r2SCAN+rVV10 gives Cd2AuAlSe4 (I-42m) an E_f(V_Se) at the surface of 1.61 eV.
r2SCAN+rVV10 gives InSbSe (Pm) an E_f(V_Se) at the surface of 1.33 eV.
r2SCAN+rVV10 gives MgCd3Se4 (P-43m) (element: Se) an E_f(V_Se) at the surface of 2.34 eV.
r2SCAN+D4 gives rhombohedral antimony triselenide (element: Se) an E_f(V_Se) at the surface of 1.56 eV.